Simulation summary

| formula | system | theory | remark | initial-state contribution to the O 1s binding energy shift from the average over O atoms in the defect-free film [eV] | O 1s binding energy shift in the initial-state approximation, relative to the same atom without the defect [eV] |
|---|---|---|---|---|---|
| amorphous In-Ga-Zn oxide (In:Ga:Zn = 1:1:4) | O atom (of a hydroxyl; neighbours Zn at 2.06 Å (which has 5 O), In at 2.12 Å (6 O); H at 0.971 Å; 0.97 Å from the defect) at interstitial H (charge -1; as a hydroxyl; nearest metals In at 2.4 Å, Zn at 2.5 Å, In at 2.6 Å, Zn at 2.6 Å and Ga at 3.5 Å) | r²SCAN | not checked against measurements; a learned potential made the glass; it may ionize in a larger cell; metals trap two of the electrons, and in HSE06 such forms are almost never as stable as charge +1; without the cell's charged background, about 0.2 eV higher per unit of positive charge; with the core hole its sign may differ | -0.12 | 0.15 |